Mn3Pt4Ni (Cmmm) by MACE-MPA-0 (machine-learned potential) => volume 14.6 Å³ per atom
In8Ge3 (C2/m) by optB88-vdW (remark: doubtful: it includes the strain energy of another functional's geometry) => energy of formation 0.13 eV per atom
TaTi2C (Cmmm) by PET-OMat-S (machine-learned potential) => bulk modulus 155 GPa
Mg3GaSn4 (Pmmm) by DFT (PBEsol) => energy of formation -0.12 eV per atom
Mo3Pt12Al (P4/mmm) by PBEsol+SOC => net moment 0.26 μB per atom
ordered MoOI0.5Cl3.5 (P1), at 0.5 GPa by r2SCAN+rVV10 (remark: doubtful) => hole mass (harmonic mean over directions) 2.741 m_e
WTi2O6 (P-31m) by DFT (LDA) (remark: doubtful: it includes the strain energy of another functional's geometry) => energy of formation -2.95 eV per atom
ordered Hf0.5Ti0.5WSi (Amm2) by DFT (r2SCAN) => energy of formation -0.15 eV per atom